When silver(II,III) oxide (Ag3O4) (P21/c, no. 14) is calculated with DFT (r2SCAN) (remark: the magnetic order is undecided), the magnetic moment is 0.09 μB/atom.
We ran DFT (r2SCAN) on barium lutetium mercury fluoride (BaLuHgF7) (I4mm, no. 107) and found that its magnetic moment is 0.00 μB/atom.
When SrRhAl2 intermetallic (Cmcm, no. 63) is calculated with DFT (PBE), the magnetic moment is 0.00 μB/atom.
When potassium molybdenum fluoride (KMo2F7) (I4/mmm, no. 139) is calculated with r2SCAN+U, the magnetic moment is 0.00 μB/atom.
We ran DFT (PBE) on Na2H(OH) (Pnma, no. 62) and found that its magnetic moment is 0.00 μB/atom.
When molybdenum gallium carbide (Mo3GaC) (Pm-3m, no. 221) is calculated with DFT (r2SCAN), the magnetic moment is 0.00 μB/atom.
When Cr2SeS2 (C2/m, no. 12) is calculated with DFT (r2SCAN), the magnetic moment is 0.00 μB/atom.
When Zr2TaC3 (C2/m) is calculated with DFT (PBE), the magnetic moment is 0.00 μB/atom.
When actinium boride (AcB6) (Pm-3m, no. 221) is calculated with DFT (r2SCAN), the magnetic moment is 0.00 μB/atom.
When manganese tetraborate (MnB4O7) (F-43m, no. 216) is calculated with DFT (r2SCAN), the magnetic moment is 0.00 μB/atom.
We ran DFT (r2SCAN) on scandium nickel telluride (Sc3Ni2Te2) (P-3m1, no. 164) and found that its magnetic moment is 0.00 μB/atom.
When Hf(TeO3)2 (P-3, no. 147) is calculated with DFT (PBE), the magnetic moment is 0.00 μB/atom.
We ran DFT (r2SCAN) on FeAuAl3 intermetallic (P3m1, no. 156) and found that its magnetic moment is 0.28 μB/atom.
We ran DFT (r2SCAN) on Tl2SiOF4 (P4/mbm) and found that its magnetic moment is 0.00 μB/atom.
When BeCl2 (I-43m) is calculated with r2SCAN0, the magnetic moment is 0.00 μB/atom.
When HgBeCrF4 (P4/n) is calculated with r2SCAN+rVV10, the magnetic moment is 0.00 μB/atom.